Simulation summary

Formula & System & Functional & Remark & E$_{B}$(Hf 4f7/2) (adsorbate-free surface E$_{vac}$ = 0, calibrated to one experimental line) [eV] \\
\hline
amorphous HfO$_{2}$ with a surface OH density of 6.7 nm⁻² & surface Hf atom (bonded to 6 O, and to Cl of the adsorbate; 3.1 Å below the adsorbate-free surface's top heavy atom) beside the adsorbed product of the step O-H* + O-HfCl3* → (O)2HfCl2* + HCl (earlier: HfCl4 binds at O-H and loses Cl as HCl), coverage 0.84 per nm² & PBEsol ΔSCF on r²SCAN+rVV10 geometries & its lab check passed, but had no case like this; one small patch, and a learned potential made the glass; its calibration, in a metal, may not carry over; the product may have lower forms; less sure for a transition metal in a compound & 20.57 \\